DFT results

## the gas-phase dissociation SiBr2I → SiBrI + Br
PBE0-D3(BJ)//ωB97X-D3(BJ) results
remark: not checked against measurements
dissociation energy at 0 K: 2.41 eV

## a-In–Ga–Zn–O with cation ratio In:Ga:Zn = 1:2:1, O atom (bonded to 2 In and 1 Ga; 3.92 Å from the defect) at interstitial H (charge +1; as a hydroxyl; nearest metals Ga at 2.4 Å, Zn at 2.7 Å, In at 2.7 Å, Ga at 2.8 Å and In at 3.0 Å)
r²SCAN results
remark: not checked against measurements; a learned potential made the glass; without the cell's charged background, about 0.2 eV higher per unit of positive charge; with the core hole its sign may differ
initial-state O 1s core-level binding energy shift relative to the O average in the defect-free film: -0.03 eV
change in the atom's initial-state O 1s binding energy on introducing the defect: 0.09 eV

## clean Mo(110) surface, Cl atom (bonded to 3 Mo of the surface; one of 3 alike) of the adsorbed product of the step MoCl3* → MoCl2* + Cl* (earlier: MoCl5 dissociates at its bond to Cl, then the fragment gives Cl to the face), θ = 0.89 nm⁻²
r2SCAN ΔSCF on r2SCAN+rVV10 geometries results
remark: not checked against measurements; the product may have lower forms
Cl 2p3/2 binding energy shift relative to Cl bonded to H in gas-phase HCl (work function of the adsorbate-free surface added): -3.42 eV
initial-state component of the Cl 2p3/2 binding energy shift with respect to Cl bound to H in gaseous HCl, vacuum-referenced by adding the adsorbate-free surface's work function: 0.94 eV
final-state contribution to the Cl 2p3/2 core-level shift relative to Cl bonded to H in gas-phase HCl, with the work function of the adsorbate-free surface added: -4.36 eV

## gas-phase dissociative ionization e⁻ + Sn(acac)2 → Sn(acac)⁺ + acac + 2 e⁻, acac: acetylacetonato
PBE0-D3(BJ)//ωB97X-D3(BJ) results
remark: not checked against measurements
thermochemical reaction threshold ΔE(0 K): 9.09 eV

## 3C-CSi in No. 216, O(C)–V(Si) center, 3C polytype, charge -1, spin 1/2, about Cs symmetry, nucleus: C with 4 Si at 1.88 to 1.91 Å, 2.94 Å from the atom with the most spin, mean of 2 alike
HSE results
¹³C isotropic hyperfine parameter a_iso: 17.1 MHz
b(¹³C) (where A∥ = a + 2b): 3.85 MHz
integrated spin magnetization in the atom's Voronoi volume: 0.035 electrons
s contribution to the site's PAW-sphere spin magnetisation: 0.003 electrons
spin-up minus spin-down p occupation in the atom's PAW sphere: 0.019 electrons

## Ge(111) with a monolayer of Cl (one on each outermost Ge atom), etch step (*Ge)3GeCl + H2O(g) → (*Ge)2GeCl(OH) + *GeH (H2O breaking the Ge-Ge back bond), lateral cell size: 1.25 nm²
transition-state theory on RPBE//r2SCAN+rVV10 results
remark: r2SCAN+rVV10 missed its lab check on barriers
base-10 logarithm of the reaction rate in s⁻¹ per unoccupied site, starting from the gaseous reactant at 1 Torr and 25 °C: -44.5
base-10 logarithm of the reaction rate in s⁻¹ per unoccupied site, starting from the gaseous reactant at 1 Torr and 250 °C: -24.6
base-10 logarithm of the reaction rate in s⁻¹ per unoccupied site, starting from the gaseous reactant at 1 Torr and 600 °C: -13.8

## gaseous As(SMe)3
PBE0-D3(BJ) results
permanent electric dipole moment: 0.78 D
HOMO level: -6.59 eV
calculated HOMO/LUMO gap, ΔE_H-L: 5.61 eV
zero point energy: 309.2 kJ/mol
absolute entropy at 298 K (standard state): 465 J/(mol K)
harmonic IR peak position of the most intense band: 3058 1/cm

## oxygen-deficient Y-doped rutile TiO₂ (2 Ti-site Y and 1 O vacancy in 8 f.u.), lowest-energy ordering identified, epitaxial (110) film strained biaxially by -2%, P1, parent rutile axes with a ≤ b, single-domain state at T = 0 K, strain held fixed
LDA results
remark: the same calculation in r2SCAN+rVV10 missed its lab check; for one orientation of the dopants; the cell is polar, so this may be a frozen ferroelectric's response; undoped rutile TiO2 comes out much too soft
lowest principal static dielectric constant: 14.9
second-largest eigenvalue of the total (electronic + ionic) dielectric tensor: 36.3
largest principal static dielectric constant: 40.3